Calculated properties

When gaseous BCl2(dmae) (name: dichloro(2-dimethylaminoethoxy)borane) is calculated with binary-encounter-Bethe (BEB) theory on G0W0 levels//ωB97X-D3(BJ) (remark: not checked against measurements), the electron kinetic energy at the ionisation cross-section peak (E_peak) is 75 eV.
When gaseous SiH2(NHMe2) (name: (dimethylamine)dihydridosilicon) is calculated with binary-encounter-Bethe (BEB) theory on G0W0 levels//ωB97X-D3(BJ) (remark: not checked against measurements), the electron kinetic energy at the ionisation cross-section peak (E_peak) is 63 eV.
When gaseous Se(OH)(OEt) (name: ethoxo(hydroxo)selenium) is calculated with binary-encounter-Bethe (BEB) theory on G0W0 levels//ωB97X-D3(BJ) (remark: not checked against measurements), the electron kinetic energy at the ionisation cross-section peak (E_peak) is 76 eV.
We ran binary-encounter-Bethe (BEB) theory on G0W0 levels//ωB97X-D3(BJ) on gaseous Sb(SiH3) (name: (silyl)antimony) (remark: not checked against measurements) and found that its electron kinetic energy at the ionisation cross-section peak (E_peak) is 50 eV.
When gaseous GaF2I (name: difluoroiodogallium) is calculated with binary-encounter-Bethe (BEB) theory on G0W0 levels//ωB97X-D3(BJ) (remark: not checked against measurements), the electron kinetic energy at the ionisation cross-section peak (E_peak) is 82 eV.
When gaseous EtC≡CEt (name: 3-hexyne) is calculated with binary-encounter-Bethe (BEB) theory on G0W0 levels//ωB97X-D3(BJ) (remark: not checked against measurements), the electron kinetic energy at the ionisation cross-section peak (E_peak) is 72 eV.
When gaseous Si2F6 (name: hexafluorodisilane) is calculated with binary-encounter-Bethe (BEB) theory on G0W0 levels//ωB97X-D3(BJ) (remark: not checked against measurements), the electron kinetic energy at the ionisation cross-section peak (E_peak) is 114 eV.
When gaseous SbH2(NHtBu) (name: (tert-butylamido)dihydridoantimony) is calculated with binary-encounter-Bethe (BEB) theory on G0W0 levels//ωB97X-D3(BJ) (remark: not checked against measurements), the electron kinetic energy at the ionisation cross-section peak (E_peak) is 68 eV.
When gaseous Si(CF3)4 (name: tetrakis(trifluoromethyl)silane) is calculated with binary-encounter-Bethe (BEB) theory on G0W0 levels//ωB97X-D3(BJ) (remark: not checked against measurements), the electron kinetic energy at the ionisation cross-section peak (E_peak) is 117 eV.
We ran binary-encounter-Bethe (BEB) theory on G0W0 levels//ωB97X-D3(BJ) on gaseous InCp (name: (cyclopentadienyl)indium) (remark: not checked against measurements) and found that its electron kinetic energy at the ionisation cross-section peak (E_peak) is 70 eV.
We ran binary-encounter-Bethe (BEB) theory on G0W0 levels//ωB97X-D3(BJ) on gaseous Mg(NH2)(OtBu) (name: amido(tert-butoxo)magnesium) (remark: not checked against measurements) and found that its electron kinetic energy at the ionisation cross-section peak (E_peak) is 72 eV.
We ran binary-encounter-Bethe (BEB) theory on G0W0 levels//ωB97X-D3(BJ) on gaseous GaMe2(OCH2CF3) (name: dimethyl(2,2,2-trifluoroethoxo)gallium) (remark: not checked against measurements) and found that its electron kinetic energy at the ionisation cross-section peak (E_peak) is 92 eV.
We ran binary-encounter-Bethe (BEB) theory on G0W0 levels//ωB97X-D3(BJ) on gaseous InMe3(OMe2) (name: (dimethyl ether)trimethylindium) (remark: not checked against measurements) and found that its electron kinetic energy at the ionisation cross-section peak (E_peak) is 74 eV.
We ran binary-encounter-Bethe (BEB) theory on G0W0 levels//ωB97X-D3(BJ) on gaseous Te(NMe2)2 (name: bis(dimethylamido)tellurium) (remark: not checked against measurements) and found that its electron kinetic energy at the ionisation cross-section peak (E_peak) is 68 eV.
When gaseous Li(allyl) (name: (allyl)lithium) is calculated with binary-encounter-Bethe (BEB) theory on G0W0 levels//ωB97X-D3(BJ) (remark: not checked against measurements), the electron kinetic energy at the ionisation cross-section peak (E_peak) is 62 eV.
We ran binary-encounter-Bethe (BEB) theory on G0W0 levels//ωB97X-D3(BJ) on gaseous Al(OiPr)3 (name: triisopropoxoaluminium) (remark: not checked against measurements) and found that its electron kinetic energy at the ionisation cross-section peak (E_peak) is 76 eV.
We ran binary-encounter-Bethe (BEB) theory on G0W0 levels//ωB97X-D3(BJ) on gaseous Si(NMe2)4 (name: tetrakis(dimethylamino)silane) (remark: not checked against measurements) and found that its electron kinetic energy at the ionisation cross-section peak (E_peak) is 72 eV.
We ran binary-encounter-Bethe (BEB) theory on Hartree-Fock orbitals with an ωB97M-V threshold on gaseous BCl2(iPr-amd) (name: dichloro(N,N'-diisopropylacetamidinato)borane) (remark: not checked against measurements) and found that its electron kinetic energy at the ionisation cross-section peak (E_peak) is 76 eV.
We ran binary-encounter-Bethe (BEB) theory on G0W0 levels//ωB97X-D3(BJ) on gaseous SiH3O (name: siloxy radical) (remark: not checked against measurements) and found that its electron kinetic energy at the ionisation cross-section peak (E_peak) is 76 eV.
We ran binary-encounter-Bethe (BEB) theory on G0W0 levels//ωB97X-D3(BJ) on gaseous POCl3 (name: phosphoryl chloride) (remark: not checked against measurements) and found that its electron kinetic energy at the ionisation cross-section peak (E_peak) is 76 eV.
When gaseous GaH(NH2)2 (name: diamidohydridogallium) is calculated with binary-encounter-Bethe (BEB) theory on G0W0 levels//ωB97X-D3(BJ) (remark: not checked against measurements), the electron kinetic energy at the ionisation cross-section peak (E_peak) is 78 eV.
We ran binary-encounter-Bethe (BEB) theory on G0W0 levels//ωB97X-D3(BJ) on gaseous SnF3Br (name: bromotrifluorotin) (remark: not checked against measurements) and found that its electron kinetic energy at the ionisation cross-section peak (E_peak) is 90 eV.
When gaseous As4 (name: tetraarsenic) is calculated with binary-encounter-Bethe (BEB) theory on G0W0 levels//ωB97X-D3(BJ) (remark: not checked against measurements), the electron kinetic energy at the ionisation cross-section peak (E_peak) is 50 eV.
We ran binary-encounter-Bethe (BEB) theory on G0W0 levels//ωB97X-D3(BJ) on gaseous GeH2FCl (name: chlorofluorogermane) (remark: not checked against measurements) and found that its electron kinetic energy at the ionisation cross-section peak (E_peak) is 78 eV.